Simulation summary

[TPSS] HfCuNiAl in F-43m, no. 216: formation energy = -0.49 eV/atom
[BEEF-vdW] SnGe3Se4 in P3m1 (remark: doubtful: it relaxed to a cell whose proportions differ from the given one's by over 8%): formation energy = -0.27 eV/atom
[HSE06] LaRh2B2N in I4/mmm: formation energy = -1.11 eV/atom
[r2SCAN] AgSn2Sb3 in Cc, no. 9 (remark: doubtful: it includes the strain energy of another functional's geometry): formation energy = 0.03 eV/atom
[RPA@r²SCAN] ZrIrAgAl in F-43m, no. 216 (remark: doubtful: it includes the strain energy of another functional's geometry): formation energy = -0.53 eV/atom
[r2SCAN] SrMoF6 in C2/m, no. 12 (remark: doubtful: it relaxed to a cell whose proportions differ from the given one's by over 8%): formation energy = -3.28 eV/atom
[BEEF-vdW] Mg2AlB6 in R-3m, no. 166: formation energy = -0.13 eV/atom
[r2SCAN] NaSr2NSe in P4/mmm, no. 123: formation energy = -1.14 eV/atom
[PET-OMAD-S (machine-learned potential)] SrMgNH in R3m, no. 160: formation energy = -0.57 eV/atom
[r²SCAN+SOC] Pt3Cd2 in P-3m1, no. 164: formation energy = -0.15 eV/atom
[PBEsol] Ti4CoAg in P4/mmm, no. 123: formation energy = -0.20 eV/atom
[LDA] Cd5Se4Te in I4/mmm, no. 139 (remark: doubtful: it includes the strain energy of another functional's geometry): formation energy = -0.38 eV/atom
[LDA] Cd2GaBiO6 in R3, no. 146 (remark: doubtful: it includes the strain energy of another functional's geometry): formation energy = -1.48 eV/atom
[MACE-MPA-0 (machine-learned potential)] MoNi4 in R-3m: formation energy = 0.12 eV/atom
[optB88-vdW] In4GaAs2Sb3 in R3m, no. 160 (remark: doubtful: it includes the strain energy of another functional's geometry): formation energy = -0.12 eV/atom
[r2SCAN] Ti5Cu in Cmmm, no. 65: formation energy = 0.04 eV/atom
[PET-MAD-S 1.6 (machine-learned potential)] Mg3GeN in Pm-3m, no. 221: formation energy = -0.56 eV/atom
[WC] BaMg3C4N8 in R-3m, no. 166 (remark: doubtful: it includes the strain energy of another functional's geometry): formation energy = -0.60 eV/atom
[r2SCAN] MgLaAg2Ga2 in P-3m1, no. 164: formation energy = -0.40 eV/atom
[PBEsol] RhAl3 in P63/mmc, no. 194: formation energy = -0.64 eV/atom
[revTPSS] Na3CrH6 in R-3 (remark: doubtful: it includes the strain energy of another functional's geometry): formation energy = -0.18 eV/atom
[PBEsol] KInGe in P-6m2: formation energy = -0.13 eV/atom
[PET-OMAD-S (machine-learned potential)] Hf3S2 in I4/mmm, no. 139 (remark: doubtful: it includes the strain energy of another functional's geometry): formation energy = -1.22 eV/atom
[r2SCAN] Zr3Sn in Pmmn, no. 59: formation energy = -0.39 eV/atom
[r2SCAN] AlP in P-6m2, no. 187: formation energy = -0.14 eV/atom [experiment: AlP (F-43m): formation enthalpy -166.5 kJ/mol (single crystal, 298 K)]
[SevenNet-0 (machine-learned potential)] antiperovskite Rb3AuO in Pm-3m: formation energy = -0.71 eV/atom
[PET-MAD-S 1.6 (machine-learned potential)] NaAgC2 in P4/mmm: formation energy = 0.32 eV/atom
[TPSS] SnGe2SiO8 in Immm, no. 71 (remark: doubtful: it includes the strain energy of another functional's geometry): formation energy = -1.91 eV/atom
[rVV10] AuS2I in C2221, no. 20: formation energy = -0.20 eV/atom
[HSE06] Sn2Si8GeC in Cm, no. 8: formation energy = 0.20 eV/atom
[PET-OMat-S (machine-learned potential)] NaAlAsH in P63mc, no. 186: formation energy = -0.43 eV/atom
[PET-OMAD-S (machine-learned potential)] InGaAlBAs4 in I-4, no. 82: formation energy = -0.14 eV/atom